Simulation summary

Within LAK on r2SCAN geometries, an O atom (bonded to 2 In and 1 Ga; 1.64 Å from the defect) at interstitial H (charge -1; as a hydroxyl; nearest metals Ga at 2.5 Å, In at 2.6 Å, In at 2.9 Å, Ga at 2.9 Å and In at 3.0 Å) in low-density amorphous structure of InGaZnO₄ at 5.24 grams per cubic centimetre (remark: such values missed their lab check; a learned potential made the glass; metals trap two of the electrons, and in HSE06 such forms are almost never as stable as charge +1; includes a lasting rearrangement of the glass; the sign means little, as η is near 1) is found to have a ¹⁷O quadrupolar coupling constant C_Q of 2.55 MHz.